Simulation summary

- CdCl₂ (P6₃mc): r2SCAN+rVV10 E_form -1.43 eV per atom [experiment: CdCl2 (R-3m): formation enthalpy -93 kcal/mol (291 K)]
- BaPbTi₂O₆ (Pmm2): r2SCAN E_form -2.97 eV per atom
- Pt₃S₂Br₂ (Immm): r2SCAN+rVV10 E_form -0.43 eV per atom
- NiBe₅ (F4̄3m): PBE E_form -0.24 eV per atom